At the LAK on r2SCAN geometries level, a Ga atom (bonded to 4 O at 1.82 to 1.84 Å) in amorphous Ga-Zn oxide (Ga:Zn = 5:1) (defect-free, quenched sample 5) (remark: such values missed their lab check; a learned potential made the glass; the sign means little, as η is near 1) shows a gallium-71 quadrupolar coupling C_Q of -7.8 MHz.

According to HSE06 on r2SCAN geometries, a Ga atom (bonded to 4 O; 3.15 Å from the defect) at an O vacancy holding one H (charge +1; as H on metal; the missing O was bonded to 2 Ga and 1 Zn; nearest metals Ga at 1.7 Å, Zn at 3.0 Å, Ga at 3.0 Å, Ga at 3.2 Å and Ga at 3.5 Å) in amorphous gallium zinc oxide with an atomic Ga:Zn ratio of 2:1 (remark: such values missed their lab check; a learned potential made the glass; includes a lasting rearrangement of the glass) has a gallium-71 quadrupolar coupling C_Q of 16.4 MHz.